Computed values

PBEsol with the coupling to phonons run on Sc2HfS4 in Cmmm finished: Sommerfeld coefficient γ = 10.12 mJ/(mol K²)
G0W0 from PBEsol run on Mg6Cd3Tl in P21/m, start: PBEsol finished: lifetime of electrons at 2 eV by G0W0 from PBEsol = 9.1 fs, inelastic mean free path of electrons at 2 eV by G0W0 from PBEsol = 8.4 nm, lifetime of holes at 2 eV by G0W0 from PBEsol = 7.6 fs, inelastic mean free path of holes at 2 eV by G0W0 from PBEsol = 6.4 nm, inelastic mean free path of electrons at 5 eV by G0W0 from PBEsol = 1.6 nm
r²SCAN+rVV10 run on Ta5As4 in I4/m finished: ratio of the second-greatest to the greatest of the three principal plasma energies = 0.68, share of sunlight that a flat surface absorbs = 47 %, transmittance of daylight through a film 10 nm thick = 26 %, plasmonic quality −ε1/ε2 at 633 nm = 0.00, reflectance at 633 nm = 51 %, contrast of the reflectance between polarisations at 633 nm = 10 points
ensemble Monte Carlo (on r²SCAN's valleys corrected by HSE06) run on Cu2SiSe3 in Cc finished: drift velocity of electrons at 20 kV/cm = 1.25 10⁷ cm/s
r²SCAN+rVV10 run on SiS in Cmc21 finished: bulk modulus = 31 GPa
r²SCAN run on BaTaSe3 in P63/mmc finished: calculated band gap = 0.00 eV
r²SCAN+rVV10 run on Mg5Sn2 in P42/mnm finished: bulk modulus = 43 GPa
r²SCAN run on Sc2Al in P63/mmc, (11-24) slab finished: surface energy = 1.43 J/m²
r²SCAN run on Cr3B4 in Immm finished: energy of formation = -0.38 eV per atom [expt.: formation enthalpy -281.2 kJ/mol (orthorhombic, 298 K)]
r²SCAN run on Pd4Cu3 in C2/m, (101) slab finished: surface energy = 1.64 J/m²
r²SCAN+rVV10 run on α-BeSO4 finished: density = 2.58 g/cm³, energy above competing phases = -174 meV/atom, cohesive energy = 5.08 eV/atom [expt.: density 2.44 g/cm³ (298 K)]
Boltzmann equation in r²SCAN+rVV10 run on YSb3Se6 in P21/m finished: share of the lattice thermal conductivity that is tunnelling between modes at 300 K by the Boltzmann equation in r2SCAN = 16.38 %, mean width of the phonons, as a share of their frequency, in r2SCAN with dispersion forces at 300 K = 3.3 %, mean lattice thermal conductivity at 300 K by the Boltzmann equation in r2SCAN = 1.23 W/(m K)
G0W0 from r²SCAN run on hetaerolite (ZnMn2O4), start: r²SCAN finished: band gap by G0W0 from r2SCAN = 2.43 eV, least direct gap within one spin by G0W0 from r2SCAN = 2.53 eV, splitting of the conduction edge between the spins by G0W0 from r2SCAN = 0.00 eV, splitting of the valence edge between the spins by G0W0 from r2SCAN = 0.00 eV [expt.: band gap 1.7 eV (spinel, p-type)]
Eliashberg theory (on r²SCAN's linear response, with PBEsol's spin-orbit correction) run on Ti4TaC4 in I4/m finished: Sommerfeld coefficient γ in r2SCAN, with any correction for spin-orbit coupling = 13.81 mJ/(mol K²), superconducting temperature by anisotropic Eliashberg theory in r2SCAN, with any correction for spin-orbit coupling = 1.7 K, electron-phonon coupling λ = 0.47, superconducting temperature by isotropic Eliashberg theory = 1.4 K, spread of the superconducting gap over the Fermi surface in r2SCAN, with any correction for spin-orbit coupling = 62 %, London penetration depth without defects in r2SCAN, with any correction for spin-orbit coupling = 65 nm
r²SCAN run on Ho3Tl4 in R-3 finished: shear modulus = 18 GPa, Young's modulus = 49 GPa
Boltzmann equation in r²SCAN, with Sn's mass set to 65.4 run on olivine-type Mg2SnS4, temperature: 300, mass of: Sn, mass: 65.4 finished: mean lattice thermal conductivity at 300 K by the Boltzmann equation in r2SCAN, with one element's mass changed = 2.98 W/(m K), lattice thermal conductivity in its best direction at 300 K by the Boltzmann equation in r2SCAN, with one element's mass changed = 3.81 W/(m K), lattice thermal conductivity in its worst direction at 300 K by the Boltzmann equation in r2SCAN, with one element's mass changed = 2.04 W/(m K), ratio of the best direction's lattice thermal conductivity to the worst's at 300 K by the Boltzmann equation in r2SCAN, with one element's mass changed = 1.86, mean lattice thermal conductivity with one isotope of each element at 300 K by the Boltzmann equation in r2SCAN, with one element's mass changed = 3.02 W/(m K), mean width of the phonons, as a share of their frequency, at 300 K by the Boltzmann equation in r2SCAN, with one element's mass changed = 2.14 %
r²SCAN run on Hf5Al3N in P63/mcm, (10-10) slab finished: surface energy = 1.91 J/m²
HSE06 run on Cu2MgSiSeS3 in Cm, temperature: 300 finished: lattice thermal conductivity along c at 300 K by the Boltzmann equation in HSE06 = 4.63 W/(m K)
r²SCAN run on Co4NiCd5 in P4/mmm (remark: the magnetic order is undecided) finished: largest atomic moment = 1.84 μB, magnetisation = 0.00 T, size of the spin polarisation at Fermi level = 0.00 %, lead of parallel spins over the best other order = -10 meV per magnetic atom
r²SCAN+U run on LiCrVO4 in Imma finished: density = 4.10 g/cm³, energy above competing phases = 23 meV/atom
HSE06 run on PbSb2O6-type CaSb2O6 finished: energy of formation = -1.91 eV per atom
Boltzmann equation in r²SCAN run on BeCN2 in I-4m2 finished: share of the lattice thermal conductivity that is tunnelling between modes at 300 K by the Boltzmann equation in r2SCAN = 1.00 %, ratio of the best direction's lattice thermal conductivity to the worst's at 300 K by the Boltzmann equation in r2SCAN = 1.27, lattice thermal conductivity in r2SCAN at 300 K in the worst direction = 50.0 W/(m K), mean width of the phonons, as a share of their frequency, at 300 K by the Boltzmann equation in r2SCAN = 0.60 %, mean lattice thermal conductivity at 300 K by the Boltzmann equation in r2SCAN = 58.89 W/(m K)
r²SCAN, with HSE06's ε∞ run on PaV3O6 in R3 finished: highest vibration at Γ, with the longitudinal shift = 618 cm⁻¹
r²SCAN run on Ti2NiSi2 in Immm finished: bulk modulus = 173 GPa